Calculated properties

At the rev-vdW-DF2//r²SCAN+rVV10 level, W(CO)6 precursor or reactant on an unpassivated monoclinic ZrO2(-111) surface (molecularly adsorbed at 0.75 per nm²) (remark: not checked against measurements) shows an adsorption energy (negative if bound) of -1.04 eV.

According to r2SCAN, an In atom (bonded to 6 O at 2.11 to 2.28 Å) in amorphous InGaZnO4 (defect-free, quenched sample 5) (remark: such values missed their lab check, which had only other elements; a learned potential made the glass) has a quadrupole coupling C_Q of ¹¹⁵In of -148 MHz and a field-gradient asymmetry η of 0.07.